Computed values

L12 TaRh3, Pd substitutional on Ta (PdTa), substitution level 1/8 / PBEsol / density of states within about 0.4 eV of the Fermi energy: 0.807 states/eV per atom
TaRuRhGe (tantalum ruthenium rhodium germanide), thin (100)-oriented layer, ~8 Å thick, outermost Rh replaced by Ir / HSE06 / computed band gap: 0.0 eV
Mn3AlB4 (manganese aluminum boride) in No. 47 / r²SCAN (remark: doubtful: the cells may be in different spin or electronic states, so their differences needn't come from the stated change) / density of states within about 0.4 eV of the Fermi energy: 0.353 states/eV per atom / spin polarization around the Fermi energy: 14.57 % / highest spin magnetic moment among all atomic sites: 2.130 Bohr magnetons
MgVGe (magnesium vanadium germanide) in No. 129, (100) surface plane, slab thickness = 9.5 Å / PBEsol / mean nearest-neighbour distance: 2.568 angstrom / film thickness measured between the outermost atomic centers: 7.745 angstrom / minimum atomic pair distance r_min: 2.457 angstrom
Eu2O2S in P-3m1 / PBEsol / cell volume per atom: 17 A^3/atom
RhPdNiAl intermetallic in No. 216, (110) surface plane, slab thickness = 8.4 Å / PBEsol / surface energy σ: 2.0 J m-2
ScInAl4N6 (scandium indium aluminum nitride) in No. 8 / PBEsol / directionally averaged hole effective mass (harmonic mean): 1.135 m0 / formation energy referenced to the Cm phases of ScAl2N3 and InAl2N3: 1.382 meV per atom
HfTa2SnSe8 (hafnium tantalum tin selenide) in No. 10 / PET-MAD-S 1.6 (machine-learned potential) (remark: doubtful: it includes the strain energy of another functional's geometry) / heat of formation: -0.9 eV per atom
Y2PtSi (yttrium platinum silicide) in No. 11, (001) surface plane, slab thickness = 21.9 Å / PET-OMAD-S (machine-learned potential) / surface energy σ: 1.3 J m-2
LaPdIn intermetallic in No. 189, (10-10) surface plane, slab thickness = 6.6 Å / r2SCAN+SOC / E_vac − E_F: 2.6 eV
MnFe6PtNi2 intermetallic in No. 99, Co substitutional on Fe (CoFe) (next to 4 Fe and 8 Ni), 8.33% Co-doped / PBEsol+DMFT / long-time d-shell moment in the paramagnet (maximum over sites): 3.305 Bohr magnetons / largest instantaneous d-electron local moment: 3.544 Bohr magnetons
Zr4Ag intermetallic in No. 139 / OFR2 / density of states within about 0.4 eV of the Fermi energy: 1.020 states/eV per atom
Rh4Ni5 intermetallic, thin (100)-oriented layer, t_film ≈ 8 Å, surface ∥ parent {110}_cubic, outermost Ni → Pt / HSE06 (remark: doubtful) / E_vac − E_F: 4.4 eV
hexagonal tungsten disilicide in No. 180, K substitutional on W (KW), substitution level 1/9 / PBEsol / computed ε(lowest unoccupied) − ε(highest occupied): 0.000 eV
VCo4Ga3 in I4/mmm, (100) surface, 10.0 Å film / PBEsol / density of states within about 0.2 eV of the Fermi energy: 0.729 states/eV per atom / spin polarization around the Fermi energy: 5.13 % / highest spin magnetic moment among all atomic sites: 0.199 Bohr magnetons
GaTe in R-3m, sheet, 1 layer / GAM / CBM depth below vacuum: 3.6 eV